Calculated properties

Crystal & Symmetry & System & Theory & Calculated band gap [eV] & experiment \\
\hline
hexagonal sodium antimonide & #194 & - & DFT-PBEsol & 0.4 & band gap 1.1 eV (α) \\
In$_{3}$P$_{2}$As & #156 & - & DFT-r2SCAN & 0.6 & - \\
CsBaI3 & Pnma & - & PBE0@PBE & 5.5 & - \\
Y4TiNi3O12 & P-1 & - & r²SCAN+rVV10 & 0.0 & - \\
tetragonal yttrium oxychloride & - & - & DFT (LDA) & 5.0 & - \\
Ga2PAs & P3m1 & (11-20) surface, 3.9 Å film & HSE06@PBE & 2.6 & bulk GaP0.5As0.5 (alloy, F-43m): band gap 2.05 eV \\
calcium aluminum silicide (CaAlSi) & - & (11$\bar{2}$0)-oriented film, thickness t ≈ 10 Å (ordered-cell indices), Ba substitution at the outermost Ca sites & MS2 & 0.0 & - \\
ordered AgCl$_{0.5}$Br$_{0.5}$ (11$\bar{2}$0) surface & #166 & thickness t = 4.1 Å & HSE06@PBE & 4.1 & - \\